According to DFT (PBEsol), FeSi$_{2}$ (P4/mmm) (+2% strain along the [001] axis, no transverse cell relaxation) has a near-Fermi-level density of states (DOS, window half-width ≈ 0.2 eV) of 0.415 states/eV per atom, an avg. Fermi velocity v$_{F}$ of 2.525 10⁵ m/s, an E$_{strained}$ − E$_{unstrained}$ of 6.871 meV per atom and an applied uniaxial stress (σ > 0 for tension) of 8.907 GPa.
At the hybrid DFT (HSE06) level, RhSn$_{2}$ (Fm$\bar{3}$m) (using the PtSn$_{2}$ cell parameters) shows a near-Fermi-level density of states (DOS, window half-width ≈ 0.2 eV) of 0.333 states/eV per atom and an avg. Fermi velocity v$_{F}$ of 10.04 10⁵ m/s.
At the optB88-vdW level, ordered W$_{0.25}$Mo$_{0.75}$N (P3m1) shows a near-Fermi-level density of states (DOS, window half-width ≈ 0.2 eV) of 0.667 states/eV per atom.
At the DFT (r2SCAN) level, Au3Ag2 (C2/m) (+2.4% biaxial strain in the (001) plane) shows a near-Fermi-level density of states (DOS, window half-width ≈ 0.2 eV) of 0.252 states/eV per atom and an average of the two in-plane principal stresses (tension taken as positive) of 2.096 GPa.
According to mBEEF, Ca$_{2}$Rh$_{3}$As (R$\bar{3}$m) (-1% (0001) biaxial strain) has a near-Fermi-level density of states (DOS, window half-width ≈ 0.2 eV) of 0.467 states/eV per atom, an E$_{strained}$ − E$_{unstrained}$ of 2.820 meV per atom and an average of the two in-plane principal stresses (tension taken as positive) of -2.345 GPa.
At the hybrid DFT (HSE06) level, ZrPdCuSn (F$\bar{4}$3m) shows a near-Fermi-level density of states (DOS, window half-width ≈ 0.2 eV) of 0.298 states/eV per atom and an avg. Fermi velocity v$_{F}$ of 7.724 10⁵ m/s.
According to AM05, Sc$_{3}$In$_{2}$Al (P4/mmm) has a near-Fermi-level density of states (DOS, window half-width ≈ 0.2 eV) of 0.867 states/eV per atom.
According to vdW-DF-cx, WRuNi$_{2}$ (P4/mmm) has a near-Fermi-level density of states (DOS, window half-width ≈ 0.2 eV) of 0.709 states/eV per atom and an avg. Fermi velocity v$_{F}$ of 2.800 10⁵ m/s.